{"compound": "C40H26K2O8", "space_group": "C2/c", "method": "r²SCAN+rVV10", "principal EFG component V_zz at the K site [×10²¹ V/m²]": -2.39, "K-site field-gradient asymmetry parameter": 0.09, "K quadrupolar coupling magnitude [MHz]": 3.48, "maximum potassium nuclear quadrupole resonance (NQR) frequency [MHz]": 1.74}
{"compound": "Ce2BiN", "space_group": "P4/nmm", "method": "r²SCAN+rVV10", "saturation magnetic polarisation J_s [T]": 0.22, "spin polarization at the Fermi level [%]": 85}
{"compound": "Sr2CuO2ICl", "space_group": "I4mm", "method": "r²SCAN+rVV10", "m_h* (ab plane) [m_e]": 0.40}
{"compound": "BaCu2Zn2As3", "space_group": "Cmcm", "method": "DFT-r2SCAN", "ħω_p (intraband, unscreened) [eV]": 2.74, "minimum principal-axis bare plasma energy ħω_p,min [eV]": 1.96, "lowest plasmon energy [eV]": 13.13, "solar absorptance α_s (opaque) [%]": 61, "daylight transmission at 10 nm thickness [%]": 35, "hyperbolic bandwidth [eV]": 0.00}
{"compound": "Ca4CuAgN2", "space_group": "Amm2", "method": "DFT-r2SCAN", "ρλ along the worst axis [×10⁻¹⁶ Ω m²]": 827}
{"compound": "InTa4Te6Se2", "space_group": "Imm2", "method": "r²SCAN+rVV10", "m*_DOS (electrons) [m_e]": 2.0, "effective density of states in the conduction band at 300 K [cm⁻³]": 7.2e+19, "separation between the lowest conduction band and the next one of the same spin [eV]": 0.15, "ΔE from CBM to opposite-spin CBM [eV]": 0.01, "valence-band hole effective mass [m_e]": 3.7, "hole density-of-states effective mass [m_e]": 4.6}
{"compound": "dimagnesium tricarbide", "space_group": "Pnnm", "method": "DFT-r2SCAN", "shear modulus of elasticity [GPa]": 49.4, "E-modulus [GPa]": 127, "ν": 0.28, "mass per unit volume [g cm⁻³]": 2.24, "bulk modulus of elasticity [GPa]": 94.4, "universal anisotropy factor A_U": 1.2, "experimental value": "density = 2.204 g/cm³ (X-ray); Mg2C3 (β, monoclinic, C2/m): bulk modulus = 103 GPa"}
{"compound": "Y3PdAg2In3", "space_group": "P-62m", "method": "DFT-r2SCAN", "single-crystal elastic constant C11 [GPa]": 136, "single-crystal elastic constant C12 [GPa]": 54.4, "single-crystal elastic constant C13 [GPa]": 68.8, "single-crystal elastic constant C33 [GPa]": 102, "single-crystal elastic constant C44 [GPa]": 56.1}
{"compound": "C17H11Cl2N3O", "space_group": "P-1", "method": "DFT-HSE06", "calculated minimum direct band gap [eV]": 3.19, "calculated electronic band gap E_g with SOC included [eV]": 3.11}
{"compound": "LaAgC", "space_group": "C2/m", "method": "DFT-r2SCAN", "ħω_p (intraband, unscreened) [eV]": 3.17, "minimum principal-axis bare plasma energy ħω_p,min [eV]": 2.41, "lowest plasmon energy [eV]": 11.94, "−Re(ε)/Im(ε) at a wavelength of 633 nm": 0.13, "solar absorptance α_s (opaque) [%]": 49, "daylight transmission at 10 nm thickness [%]": 41}
{"compound": "LaMgAg2Al2", "space_group": "P-3m1", "method": "DFT-r2SCAN", "absorptive part of the interband relative permittivity at 3 eV": 12, "absorptive part of the interband relative permittivity at 5 eV": 5.6}
{"compound": "KNa2IrCl6", "space_group": "R3", "method": "r²SCAN+rVV10", "m_h* (ab plane) [m_e]": 4.5, "hole effective mass along c [m_e]": 3.6}
{"compound": "BaIn2Sb2", "space_group": "R-3m", "method": "DFT-HSE06", "calculated VBM–CBM gap [eV]": 0.00}
{"compound": "MoCrCoIr", "space_group": "Pmmm", "method": "DFT-r2SCAN", "compression modulus [GPa]": 208}
{"compound": "barium borate", "space_group": "Pbcn", "method": "DFT-r2SCAN", "compression modulus [GPa]": 66, "experimental value": "BaB2O4 (β, R3): bulk modulus = 60.6 GPa"}
{"compound": "Hf4MnIr2", "space_group": "R-3m", "method": "DFT-r2SCAN", "ħω_p [eV]": 4.32, "square root of the mean-square Fermi velocity [×10⁵ m/s]": 4.95, "ρ_0 × λ [×10⁻¹⁶ Ω m²]": 13.8, "lowest plasma frequency ω_p [eV]": 4.13, "highest plasma frequency ω_p in any direction [eV]": 4.42, "product of resistivity and electron mean free path along the most favourable axis [×10⁻¹⁶ Ω m²]": 12.9}
{"compound": "silver pyrotungstate", "space_group": "C2/m", "method": "DFT-r2SCAN", "m_e* at 16° from a [m_e]": 0.81, "effective electron mass at 16° to the ab-plane normal [m_e]": 3.5, "electron effective mass along [010] [m_e]": 10}
{"compound": "Y2Pt4ZnAl3", "space_group": "P-4m2", "method": "DFT-r2SCAN", "ħω_p (intraband, unscreened) [eV]": 4.47, "minimum principal-axis bare plasma energy ħω_p,min [eV]": 3.40, "lowest plasmon energy [eV]": 14.21, "−Re(ε)/Im(ε) at a wavelength of 633 nm": 0.57, "solar absorptance α_s (opaque) [%]": 37, "daylight transmission at 10 nm thickness [%]": 37}
{"compound": "Cs2LaPu3O12", "space_group": "C2/m", "method": "r²SCAN+U", "Pu–O nearest-neighbor distance [angstrom]": 1.82, "La–O nearest-neighbor distance [angstrom]": 2.35, "Cs–O nearest-neighbor distance [angstrom]": 3.11}
{"compound": "Ti2Ni2Ga", "space_group": "P4_2/mnm", "method": "DFT-r2SCAN", "absorptive part of the interband relative permittivity at 3 eV": 16, "absorptive part of the interband relative permittivity at 5 eV": 9.9}
{"compound": "V2NiPt9", "space_group": "P4/mmm", "method": "DFT-r2SCAN", "saturation magnetic polarisation J_s [T]": 0.11, "spin polarization at the Fermi level [%]": -12}
{"compound": "Mn3Cr3Te2O16", "space_group": "P1", "method": "r²SCAN+U", "volume per atom [Å³ per atom]": 11.2}
{"compound": "SrCaPt2Zn", "space_group": "Imm2", "method": "DFT-r2SCAN", "mean Sr Bader volume [Å3]": 18.5, "mean Ca Bader volume [Å3]": 14.5, "mean Pt Bader volume [Å3]": 29.4, "mean Zn Bader volume [Å3]": 18.8}
{"compound": "Zr2Zn3In3", "space_group": "Pmmm", "method": "DFT-r2SCAN", "compression modulus [GPa]": 98}